Simulation summary

According to r2SCAN meta-GGA, an interstitial B atom in NiAs-type titanium monosulphide has a binding energy Eb of one inserted B atom of -2.96 eV, a ΔV on adding one B atom of 2.8 Å3 and a change in total cell magnetisation on addition of one boron atom of 0.00 μB.
At the r2SCAN meta-GGA level, an interstitial B atom in Lu2 O5 Zr1 [Cmcm] shows a binding energy Eb of one inserted B atom of -3.78 eV, a ΔV on adding one B atom of 6.2 Å3 and a change in total cell magnetisation on addition of one boron atom of 1 μB.
At the r2SCAN meta-GGA level, interstitial B in UZrC2 [R-3m] shows a binding energy Eb of one inserted B atom of -1.73 eV, a ΔV on adding one B atom of 5.4 Å3 and a change in total cell magnetisation on addition of one boron atom of 2.5 μB.
According to r2SCAN meta-GGA, an interstitial B atom in Fe7 Pt6 [R-3m] has a binding energy Eb of one inserted B atom of -0.30 eV, a ΔV on adding one B atom of 11.1 Å3 and a change in total cell magnetisation on addition of one boron atom of -0.55 μB.
According to r2SCAN meta-GGA, an interstitial B atom in Cu1 Ge12 P3 Si16 [P1] (remark: may include the filling of a band, with the framework broken) has a binding energy Eb of one inserted B atom of -1.81 eV.
According to r2SCAN meta-GGA, an interstitial B atom in Al5 Co2 [P63/mmc] has a binding energy Eb of one inserted B atom of -1.67 eV, a ΔV on adding one B atom of 13.4 Å3 and a change in total cell magnetisation on addition of one boron atom of 0.00 μB.
At the r2SCAN meta-GGA level, an interstitial B atom in La2 Mg1 O6 Ru1 [R-3] shows a binding energy Eb of one inserted B atom of -0.53 eV, a ΔV on adding one B atom of 17.6 Å3 and a change in total cell magnetisation on addition of one boron atom of -3 μB.
At the r2SCAN+rVV10 level, an interstitial B atom in Cd1 Hg2 Se3 [Cc] (remark: with one Hg atom pushed out of its site) shows a binding energy Eb of one inserted B atom of -1.96 eV and a ΔV on adding one B atom of -4.6 Å3.
According to r2SCAN meta-GGA, interstitial B in Ni13Pd2 [P-1] has a binding energy Eb of one inserted B atom of 0.67 eV, a ΔV on adding one B atom of 4.8 Å3 and a change in total cell magnetisation on addition of one boron atom of -1.98 μB.
According to r2SCAN meta-GGA, an interstitial B atom in Al2 C1 Nb3 [P4132] has a binding energy Eb of one inserted B atom of -1.32 eV, a ΔV on adding one B atom of 7.5 Å3 and a change in total cell magnetisation on addition of one boron atom of 0.00 μB.
At the r2SCAN meta-GGA level, an interstitial B atom in Fe2 P2 Rb1 [I4/mmm] (remark: may include the filling of a band) shows a binding energy Eb of one inserted B atom of -1.73 eV.
At the r2SCAN meta-GGA level, an interstitial B atom in Cu8 Ge3 [C2/m] shows a binding energy Eb of one inserted B atom of -1.71 eV, a ΔV on adding one B atom of 12.2 Å3 and a change in total cell magnetisation on addition of one boron atom of 0.00 μB.
According to r2SCAN meta-GGA, an interstitial B atom in C7 Y4 [P21/c] has a binding energy Eb of one inserted B atom of -0.35 eV, a ΔV on adding one B atom of 3.5 Å3 and a change in total cell magnetisation on addition of one boron atom of 0.00 μB.
At the r2SCAN meta-GGA level, an interstitial B atom in Mn1 Ni4 [I4/m] shows a binding energy Eb of one inserted B atom of -0.39 eV, a ΔV on adding one B atom of 8.0 Å3 and a change in total cell magnetisation on addition of one boron atom of -1.71 μB.
According to r2SCAN+rVV10, an interstitial B atom in Cd1 Se1 Te4 Zn4 [Imm2] has a binding energy Eb of one inserted B atom of -3.96 eV, a ΔV on adding one B atom of 19.9 Å3 and a change in total cell magnetisation on addition of one boron atom of 1 μB.
According to r2SCAN meta-GGA, an interstitial B atom in L12 trinickel silicide has a binding energy Eb of one inserted B atom of -0.98 eV, a ΔV on adding one B atom of 9.8 Å3 and a change in total cell magnetisation on addition of one boron atom of 0.00 μB.
At the r2SCAN meta-GGA level, interstitial B in Cr5N6 [P63/mcm] (remark: may include the filling of a band) shows a binding energy Eb of one inserted B atom of -0.02 eV.
According to r2SCAN meta-GGA, an interstitial B atom in tricopper silicide [P63/mmc] has a binding energy Eb of one inserted B atom of -2.23 eV, a ΔV on adding one B atom of 10.7 Å3 and a change in total cell magnetisation on addition of one boron atom of 0.00 μB.
At the r2SCAN meta-GGA level, interstitial B in Hf2GaC [P63/mmc] shows a binding energy Eb of one inserted B atom of 0.08 eV, a ΔV on adding one B atom of -2.3 Å3 and a change in total cell magnetisation on addition of one boron atom of 0.00 μB.
According to r2SCAN meta-GGA, interstitial B in Gd2Ru2O7 [Fd-3m] has a binding energy Eb of one inserted B atom of 0.31 eV, a ΔV on adding one B atom of 15.8 Å3 and a change in total cell magnetisation on addition of one boron atom of 0.99 μB.
At the r2SCAN meta-GGA level, interstitial B in Ba4Nb14O23 [Cmmm] shows a binding energy Eb of one inserted B atom of 0.08 eV, a ΔV on adding one B atom of 9.6 Å3 and a change in total cell magnetisation on addition of one boron atom of 0.00 μB.
According to r2SCAN meta-GGA, an interstitial B atom in C4 O1 Zr8 [P-4m2] has a binding energy Eb of one inserted B atom of 1.58 eV, a ΔV on adding one B atom of 4.0 Å3 and a change in total cell magnetisation on addition of one boron atom of 0.00 μB.
According to r2SCAN meta-GGA, an interstitial B atom in C1 Hf5 N4 [R-3m] (remark: with one N atom pushed out of its site) has a binding energy Eb of one inserted B atom of -2.86 eV and a ΔV on adding one B atom of 14.1 Å3.
According to r2SCAN meta-GGA, an interstitial B atom in ordered In0.5Ga0.5N [Pmc21] (remark: may include the filling of a band) has a binding energy Eb of one inserted B atom of -2.82 eV.
At the r2SCAN meta-GGA level, an interstitial B atom in Ni2 P3 Ti4 [Amm2] shows a binding energy Eb of one inserted B atom of -0.97 eV, a ΔV on adding one B atom of 10.4 Å3 and a change in total cell magnetisation on addition of one boron atom of 0.00 μB.
According to r2SCAN meta-GGA, interstitial B in Ti3P-type Nb3Si [P42/n] has a binding energy Eb of one inserted B atom of -0.12 eV, a ΔV on adding one B atom of 6.7 Å3 and a change in total cell magnetisation on addition of one boron atom of 0.00 μB.
At the r2SCAN meta-GGA level, an interstitial B atom in Ni13 Pt2 [P-1] (remark: with the framework broken) shows a binding energy Eb of one inserted B atom of 0.49 eV.
At the r2SCAN meta-GGA level, an interstitial B atom in strontium hafnium oxide [Pnma] shows a binding energy Eb of one inserted B atom of -5.03 eV, a ΔV on adding one B atom of 15.5 Å3 and a change in total cell magnetisation on addition of one boron atom of 1 μB.
According to r2SCAN meta-GGA, an interstitial B atom in Ge1 Pt1 Y2 [P21/m] has a binding energy Eb of one inserted B atom of -1.11 eV, a ΔV on adding one B atom of 3.8 Å3 and a change in total cell magnetisation on addition of one boron atom of 0.00 μB.
According to r2SCAN meta-GGA, interstitial B in NiPt3Si4 [P21/m] has a binding energy Eb of one inserted B atom of -2.00 eV, a ΔV on adding one B atom of 10.1 Å3 and a change in total cell magnetisation on addition of one boron atom of 0.00 μB.
At the r2SCAN meta-GGA level, interstitial B in IrGe4 [P3121] shows a binding energy Eb of one inserted B atom of -1.82 eV, a ΔV on adding one B atom of 3.2 Å3 and a change in total cell magnetisation on addition of one boron atom of 0.00 μB.
According to r2SCAN meta-GGA, an interstitial B atom in Si11 Y8 [Imm2] has a binding energy Eb of one inserted B atom of -0.31 eV, a ΔV on adding one B atom of -2.6 Å3 and a change in total cell magnetisation on addition of one boron atom of 0.00 μB.